DFT results

Q: What does DFT (PBE) give for La3TiAl2O9 [P4/mmm] (+2% biaxial strain in the (001) plane)?
A: The net moment is 0.04 μB/atom.

Task: estimate the DFT-LDA result for Cr2 Ge1 O6 Pb1 [P4mm].
Answer: net moment 0.40 μB/atom

Task: estimate the WC result for CoNiIn2 [P4/mmm].
Answer: net moment 0.14 μB/atom

Q: What does HSEsol give for Fe1 O3 Y1 [P6_3/mmc] (in the ferromagnetic phase)?
A: The net moment is 1.00 μB/atom.

Task: estimate the HSE06 hybrid DFT result for Ba1 Bi1 Fe1 O6 Sr1 [F-43m] (at 4 gigapascals) (remark: not the ground state).
Answer: net moment 0.31 μB/atom

Task: estimate the DFT (PBEsol) result for Cr1 S4 Ta1 [Cmmm] (-1.5% axial strain in the [010] direction).
Answer: net moment 0.44 μB/atom

Task: estimate the TPSS result for Fe5Pt2Ni4Ag [Pmm2].
Answer: net moment 1.41 μB/atom

Task: estimate the DFT (PBE) result for Fe1 Mn1 Ni3 Pt3 [P-4m2] (ε_biax = -1.5% in the (001) plane).
Answer: net moment 1.24 μB/atom

Q: What does DFT (PBEsol) give for Co1 Cu1 Mn2 Sb2 [P-4m2] (ε_biax = +1.5% in the (100) plane)?
A: The net moment is 1.33 μB/atom.

Q: What does PW91 give for K2 Ni1 O2 [I4/mmm]?
A: The net moment is 0.40 μB/atom.

Q: What does DFT (PBE) give for Ag1 Mn3 Zn2 [Cmmm]?
A: The net moment is 1.63 μB/atom.

Q: What does DFT-LDA give for MnBi2Te4 [R-3m] (-3% uniaxial strain along [11-20])?
A: The net moment is 0.71 μB/atom.

Task: estimate the DFT (PBE) result for Fe1 Nb2 Pt3 [R-3m] (in the unit cell of Hf2FePt3).
Answer: net moment 0.56 μB/atom

Task: estimate the DFT (PBE) result for Co1 Ge1 Pd1 [P-62m].
Answer: net moment 0.27 μB/atom

Task: estimate the DFT (PBEsol) result for VCuCl2F [C2/m] (at 1.5 GPa) (remark: doubtful: it relaxed to a cell whose proportions differ from the given one's by over 8%).
Answer: net moment 0.00 μB/atom

Q: What does r2SCAN meta-GGA give for Mn3 Si1 W2 [P6_3/mmc] (in the ferromagnetic phase)?
A: The net moment is 0.83 μB/atom.

Task: estimate the DFT-LDA result for B1 Co1 Fe1 [Fmmm].
Answer: net moment 0.92 μB/atom

Task: estimate the DFT (PBEsol) result for Fe1 In2 Mn1 O6 [P-6m2].
Answer: net moment 0.85 μB/atom

Task: estimate the WC result for Hf1 O8 Ta1 Ti2 [Imm2] (in the unit cell of HfTi2VO8).
Answer: net moment 0.08 μB/atom

Task: estimate the PBE+D3(BJ) result for ordered ReS1.5Te0.5 [P3m1].
Answer: net moment 0.07 μB/atom

Q: What does DFT (PBEsol) give for Co4 Fe3 Mn1 [Cm]?
A: The net moment is 2.11 μB/atom.

Task: estimate the DFT (PBE) result for gamma-Ni.
Answer: net moment 0.65 μB/atom
In experiments on Ni (Fm-3m), the saturation moment per atom is 0.606 μB (at absolute zero).

Q: What does DFT (PBEsol) give for Ca2TiCoO6 [P4/mmm]?
A: The net moment is 0.15 μB/atom.

Q: What does DFT (PBE) give for Rh4Ni4Zn5C4 [Cmmm]?
A: The net moment is 0.00 μB/atom.